DFT results

[GGA-PBE] SrIrO3 in Cmcm, neutral Ir-site vacancy, calculated in a cell of 30 atoms: electronic density of states near the Fermi level (within about 0.4 eV) = 0.683 states/eV per atom
[rev-vdW-DF2] HfReS2Se2 in P-6m2, P atom occupying a Se lattice site, ε_biaxial = +2.4%, strain plane (0001) in the ordered-cell basis, doping level 1/8: electronic density of states near the Fermi level (within about 0.4 eV) = 0.448 states/eV per atom
[GGA-PBE] Hf3TiC4 in R-3m, neutral Hf-site vacancy (site 2 of 2), calculated in a cell of 32 atoms: electronic density of states near the Fermi level (within about 0.4 eV) = 0.301 states/eV per atom
[PBE+D3(BJ)] In5Ga2Sb7 in R3m (remark: doubtful): electronic density of states near the Fermi level (within about 0.4 eV) = 0.052 states/eV per atom